Calculated properties

[r2SCAN + harmonic transition-state theory] Ti3SiC2 (P63/mmc), H migration by the interstitial mechanism, no tunneling, direction unspecified (remark: not checked against measurements): ratio of deuterium's diffusivity to hydrogen's (100 °C) = 0.74, ratio of deuterium's diffusivity to hydrogen's (400 °C) = 0.72, ratio of deuterium's diffusivity to hydrogen's (800 °C) = 0.72
[PBEsol + non-self-consistent spin-orbit coupling on rescaled r2SCAN geometries] IrAl (Pm-3m, #221), suspended (110)-oriented film, 5.08 nm in thickness,, 24 atomic layers, 300 K, current along [1-10] (remark: not checked against measurements): ballistic conductance per width (Fermi level shifted by -0.2 eV) = 15.7 G₀/nm, ballistic conductance per width (Fermi level shifted by -0.1 eV) = 16.0 G₀/nm, ballistic conductance per width (Fermi level shifted by +0.1 eV) = 18.0 G₀/nm, ballistic conductance per width (Fermi level shifted by +0.2 eV) = 21.1 G₀/nm
[optB88-vdW//rev-vdW-DF2] ring-opening reaction of cyclo[CCHCHCHCHCH]* to adsorbed CHCHCHCHCCH over W(110) (remark: the same calculation in rev-vdW-DF2 missed its lab check): activation barrier from the adsorbed reactant = 0.76 eV
[HSE] Ga_Hf defect near the interface between amorphous HfO2 and the amorphous In3GaZn2O8 beneath it, 1.9 Å into the amorphous HfO2 from interface 1, at a site bonded to 8 O (remark: one site in one model): net spin moment (charge state +1) = 0.00 μB, length of the Ga atom's shortest bond, to O (charge state +1) = 1.835 Å, intrinsic atomic orbital (IAO) charge of the Ga atom (charge state +1) = 1.00 e
[one-shot HSE06 on r2SCAN+rVV10 orbitals and geometries] a free-standing (101) film of 6 cation layers cut from anatase (I41/amd) TiO2, 2×1 cell, bare, doped with 2 Dy for Ti and 1 O vacancy per 39 Å² cell, dopants in the outermost cation layer (remark: not checked against measurements): solution energy (taking up bixbyite Dy2O3 and giving off rutile TiO2) = 0.755 eV per Dy
[rev-vdW-DF2] bilayer of GaSe-type Ga2SSe (S-Ga-Ga-Se from the bottom) on GaSe in AbbA CaaC stacking, sites lettered from the bottom, anions in capitals, strained to a common lattice (remark: not checked against measurements): electrostatic potential step (vacuum above minus below) = 251.1 mV, interlayer shear mode of rigid layers = 13.6 cm-1, interlayer breathing mode of rigid layers = 25.7 cm-1
[PBEsol on HSE06 geometries] zirconium orthosilicate (I41/amd, #141), N(O)-N(O) pair, charge +1, spin 1/2, about C1 symmetry, nucleus: Si with 3 O at 1.60 to 1.61 Å and 1 N at 1.78 Å, 1.78 Å from the atom with the most spin (remark: a lower, rearranged state exists): net spin on the atom (in its Voronoi cell) = 0.012 electrons
[LDA on r2SCAN+rVV10 geometries] nonpolar o-phase (Pbcn) Hf0.5Zr0.5O2 (100) film with 6 layers of metal ions and vacuum on both sides, indexed on a 4.9 × 5.7 × 5.2 Å cell, Hf and Zr in alternate planes, with 1 × (O replaced by NH) on each face per 30 Å² cell (remark: not checked against measurements; it may have no barrier to the lower form; sensitive to the arrangement of H; only metastable): magnitude of the difference between its faces' vacuum levels = 0.00 eV
[RPBE] nickel (Fm-3m, #225), V(Ni)-mediated Ti(Ni) diffusion, path: the lowest for long-range travel (remark: this method missed its lab check): migration volume (positive if pressure raises the barrier) = 2.1 Å³, slope of the migration barrier with tensile biaxial strain in the (111) plane (minimum over orientations) = -40 meV/%, slope of the migration barrier with tensile biaxial strain in the (111) plane (maximum over orientations) = -26 meV/%, slope of the migration barrier with tensile strain under uniaxial stress along [100] (minimum over orientations) = -81 meV/%, slope of the migration barrier with tensile strain under uniaxial stress along [100] (maximum over orientations) = 45 meV/%
[LAK on r2SCAN geometries] Ga-Zn-O in the amorphous phase (Ga:Zn at. ratio 2:1), O vacancy holding one H (charge 0; as H on metal; the missing O was bonded to 2 Ga and 1 Zn; nearest metals Ga at 1.7 Å, Ga at 1.9 Å, Zn at 2.0 Å, Zn at 3.1 Å and Ga at 3.3 Å) (remark: not checked against measurements; a learned potential made the glass; it may ionize in a larger cell; this form is never the stable one in HSE06): standard deviation of the whole ESR pattern from In, Ga and H hyperfine splittings = 123.3 mT, standard deviation of the whole ESR pattern from In, Ga and H hyperfine splittings (without the nucleus that adds most) = 9.6 mT, participation ratio of the spin (as a share of a cell of about 170 atoms) = 0.026
[r²SCAN] amorphous Ga2O3, 14 O atoms (those within 4 Å of the defect) at an O vacancy holding one H (charge +1; as H on metal; the missing O was bonded to 3 Ga; nearest metals Ga at 1.7 Å, Ga at 1.9 Å, Ga at 2.3 Å, Ga at 3.0 Å and Ga at 3.7 Å) (remark: not checked against measurements; a learned potential made the glass; without the cell's charged background, about 0.2 eV higher per unit of positive charge): mean initial-state O 1s binding-energy shift (relative to the same atoms without the defect) = 0.23 eV
[B3LYP-D4/C-PCM] intermediate in the aqueous cleavage of the In-N bond of In(OH)F(H2O)-NHIn(OH)2(H2O) (a cluster model of InN) by H2O2 (keeping its O-O bond), 3 further explicit waters, etchant at 1 mol/L, a path on which the metal first binds the new group; at this point: with the bond whole and a new group other than water on the metal: In-N distance (bond to the leaving group) = 2.220 Å
[B3LYP-D4/C-PCM] Si-Si bond cleavage in Si(NH2)3-SiH3 by OH⁻ in aqueous solution (Si-rich SiN_x cluster model), 3 further explicit waters, etchant at 1 mol/L, associative path (remark: this method missed its lab check): Gibbs energy rise at 25 °C (between the two points that set ωB97M-V's barrier) = 67.5 kJ/mol
[r²SCAN] an extra Ag atom in organosilicate glass (SiCOH) with two methyl groups to three Si, charge +2, mean over cells' lowest sites (remark: the glass is a bond-switching model): Bader charge of Ag = 0.78 e, net spin moment = 1 μB
[LAK on r2SCAN geometries] In-Ga-O in the amorphous phase (In:Ga at. ratio 1:2), O atom (neighbours Ga at 1.86 Å (which has 4 O), Ga at 1.87 Å (3 O), In at 2.27 Å (6 O); 2.2 Å from the defect) at an O vacancy (charge 0; the missing O was bonded to 1 In and 2 Ga; nearest metals Ga at 1.2 Å, In at 2.2 Å, Ga at 2.6 Å, Ga at 2.8 Å and Ga at 3.5 Å) (remark: such values missed their lab check; a learned potential made the glass): quadrupole coupling C_Q of ¹⁷O = 5.51 MHz, field-gradient asymmetry η = 0.38
[rev-vdW-DF2] α-cristobalite SiO2(101) with 4.9 single silanols per nm², band of the O-C stretch of CH3 bonded to O (the 3rd highest in wavenumber of 3 such; one mode per cell) at the reacting site after the step O-H* + Hf(OMe)4 → O-Hf(OMe)3* + MeOH, 1.6 nm² cell (remark: the product may have lower forms): mean length of the stretching bonds = 1.431 Å
[r2SCAN+rVV10 on r2SCAN geometries] Co atom dissolved interstitially in amorphous LaAlO3, charge +2, Fermi level at mid-gap, mean over cells' lowest sites (remark: not checked against measurements; a learned potential made the glass): solution energy (against bulk Co) = 0.78 eV, solution energy (against a free Co atom) = -4.11 eV
[r²SCAN] amorphous In2O3, In atom (bonded to 6 O; 3.41 Å from the defect) at an O vacancy (charge +2; the missing O was bonded to 3 In; nearest metals In at 2.1 Å, In at 2.2 Å, In at 2.5 Å, In at 3.4 Å and In at 3.8 Å) (remark: not checked against measurements; a learned potential made the glass; without the cell's charged background, about 0.2 eV higher per unit of positive charge; with the core hole its sign may differ): initial-state In 1s binding-energy shift (relative to its element's mean in the defect-free film) = -0.34 eV, initial-state In 1s binding-energy shift (relative to the same atom without the defect) = -0.03 eV
[G0W0@r2SCAN + r2SCAN relaxation energies] fluorite calcium difluoride, Pb(Ca) center (remark: spin-orbit coupling matters here, and is left out; the host's gap may be too narrow; not converged with the cell's size; not checked against measurements): transition level above valence band (0/-2) = 9.98 eV
[GGA-PBEsol] metallic rhodium (Fm-3m, #225), randomly distributed substitutional Ti on Rh sites, 5.8 per 100 lattice sites: shortest distance from Ti to the nearest Ti = 2.86 Å, shortest distance from Ti to the nearest Rh = 2.54 Å, shortest distance from Rh to the nearest Rh = 2.61 Å
[r²SCAN] theta-aluminium oxide, migration of the beryllium interstitial, path: the lowest for long-range travel along one line, charge +2 (remark: not checked against measurements): migration barrier = 0.85 eV
[r2SCAN molecular dynamics] bare Ru(0001), one impact of a neutral 25 eV Cl atom, incident along the normal, on a line that passes 0.77 Å from Ru at the top and 1.30 Å from Ru 2.0 Å below the top, slab at 0 K (remark: one trajectory, not a mean): greatest depth of the Cl (below the host's highest atom, negative above it) = -0.96 Å, closest approach of the projectile to any Ru atom = 1.47 Å, greatest recoil energy of any of the slab's Ru atoms = 10.34 eV
[DD-r2SCAN] zinc-blende GaAs (F-43m), Ta on Ga's site, net spin 1 μB at charge +1 and 2 μB at charge 0 (remark: such values missed their lab check): emission width at 0 K (electron capture at charge +1) = 0.11 eV, emission width at 0 K (hole capture at charge 0) = 0.11 eV
[r²SCAN] a-InGaZnO (In:Ga:Zn = 1:3:6), O atom (bonded to 1 In, 1 Ga and 2 Zn; 3.74 Å from the defect) at interstitial H (charge -1; as a hydroxyl; nearest metals Zn at 2.6 Å, Zn at 2.7 Å, Zn at 2.9 Å, Ga at 3.0 Å and In at 3.2 Å) (remark: such values missed their lab check; a learned potential made the glass; it may ionize in a larger cell; metals trap two of the electrons, and in HSE06 such forms are almost never as stable as charge +1): quadrupole coupling C_Q of ¹⁷O = 2.40 MHz, field-gradient asymmetry η = 0.79
[harmonic transition-state theory on RPBE//rev-vdW-DF2] dissociation of adsorbed SiHCl3 into adsorbed SiHCl2 and Cl on F-covered, Si-terminated tetragonal WSi2(112) (14.5 F nm⁻²), 1.24 nm² cell (remark: the layer has a lower arrangement that the search missed; the surface itself rearranges; counts from the reactant's rearranged layer; the top may be too high, as its layer is in a higher form than the reactant's; may include a further rebuilding of the surface; only an estimate, as no saddle converged): log10 of the reaction probability per collision from the gas (300 °C, if the layer doesn't block it) = -29.2
[optB88-vdW on rev-vdW-DF2 geometries] clean Nb(110), ordered monolayer of the thiol C4H10S (R-SH → RS* + ½ H2, R = butyl), 4.34 molecules per nm², 1 per cell (remark: not checked against measurements): reaction energy per molecule (from the uncoated surface and the gas, negative if favourable) = -3.07 eV
[HSE] monoclinic hafnium dioxide (P21/c, #14), In(Hf)-Si(Hf) pair, charge 0, spin 1/2, about C1 symmetry, nucleus: O with 1 Si at 1.73 Å and 1 Hf at 2.22 Å, with the most spin (remark: a lower, rearranged state exists): isotropic ¹⁷O hyperfine coupling a = -69.1 MHz, axial ¹⁷O hyperfine coupling b (A∥ = a + 2b) = -83.3 MHz, quadrupole coupling eQVzz/h of ¹⁷O = 8.43 MHz, field-gradient asymmetry η = 0.66, net spin on the atom (in its Voronoi cell) = 0.509 electrons, net s spin on the atom (in its PAW sphere) = 0.012 electrons
[collision theory for hard spheres 5 Å across] the gas-phase ligand exchange PtF6 + Al(CH3)2Cl → PtClF5 + Al(CH3)2F (remark: not checked against measurements; no saddle was found, and the real rate may be far lower; the pair may be trapped as a complex): log10 of an upper bound on the rate constant in cm³ molecule⁻¹ s⁻¹ (100 °C, high-pressure limit) = -9.6, log10 of an upper bound on the rate constant in cm³ molecule⁻¹ s⁻¹ (200 °C, high-pressure limit) = -9.5, log10 of an upper bound on the rate constant in cm³ molecule⁻¹ s⁻¹ (300 °C, high-pressure limit) = -9.5, log10 of an upper bound on the rate constant in cm³ molecule⁻¹ s⁻¹ (400 °C, high-pressure limit) = -9.5
[r²SCAN] Ga-Zn-O in the amorphous phase (Ga:Zn at. ratio 1:1), O atom (bonded to 1 Ga and 3 Zn; 2.91 Å from the defect) at an O vacancy (charge 0; the missing O was bonded to 1 Ga and 3 Zn; nearest metals Zn at 1.6 Å, Ga at 1.6 Å, Zn at 1.8 Å, Ga at 3.0 Å and Zn at 3.0 Å) (remark: not checked against measurements; a learned potential made the glass; with the core hole its sign may differ): initial-state O 1s binding-energy shift (relative to its element's mean in the defect-free film) = 0.91 eV, initial-state O 1s binding-energy shift (relative to the same atom without the defect) = -0.01 eV
[r²SCAN] tantalum trialuminide (I4/mmm, #139), D022 structure, in shear on (001) along [110], other stresses relaxed: volume change (at 1.4% shear strain) = 0.0 %, volume change (at 3.5% shear strain) = 0.1 %, volume change (at 7% shear strain) = 0.4 %, volume change (at 10.5% shear strain) = 1.0 %, volume change (at 14% shear strain) = 1.8 %, volume change (at 17.5% shear strain) = 2.7 %
[rev-vdW-DF2] β-Si3N4(0001) with 6.0 NH2 and 6.0 NH per nm², band of the skeletal bend at CH bonded to two C and Ru (mixed with the bend of CH bonded to two C and Ru; skeletal bend at Ru bonded to five C and N; the higher in wavenumber of 2 such; 2 modes per cell) at the reacting site after the step N-H* + RuCp2 → N-Ru(C5H5)* + CpH, 1.5 nm² cell (remark: such values missed their lab check in r2SCAN+rVV10; the product may have lower forms): harmonic wavenumber (intensity-weighted mean) = 796 cm-1
[HSE] monoclinic HfO2(001) on amorphous SiO2, Hf atom (bonded to 6 O at 2.10 to 2.60 Å and 1 Hf at 3.56 Å; 1.8 Å from the defect's centre; 6.4 Å into the monoclinic HfO2 from the other interface) at an O vacancy (charge -2; 5.9 Å into the monoclinic HfO2 from the interface) in a stack (remark: one small model of the interface): intrinsic-atomic-orbital (IAO) charge of Hf (ground state) = 1.06 e